Ta2NbSb (P42/mmc) / r2SCAN+SOC / density of states within about 0.4 eV of the Fermi level: 0.509 states/eV per atom
SrMgCu10 (Pmmm) / DFT (LDA) / density of states within about 0.4 eV of the Fermi level: 0.331 states/eV per atom